Within RS-DDH, Ag4Au2TaNbS8 (space group P-4m2, no. 115) (-2% biaxial strain in the (001) plane) is found to have a computed band gap of 2.62 eV.
Within MACE-MPA-0 (machine-learned potential), SiGe3 (space group R3m, no. 160) (-1.5% biaxial strain in the (0001) plane) is found to have a lowest optical phonon at the zone centre (negative if imaginary) of 57.49 cm⁻¹.
Within PBEsol, CaLuLiS3 (space group C2/m, no. 12) (remark: without LO-TO splitting) is found to have a top optical phonon of 425 cm-1.
Within LDA, TaTiNb4Si4 (space group P4/m, no. 83) is found to have a density of states within about 0.4 eV of the Fermi level of 0.526 states/eV per atom.